Ti5In2Sb [I4/mmm] was studied in DFT (PBEsol), where its atomic volume equals 17.8 Å3/atom.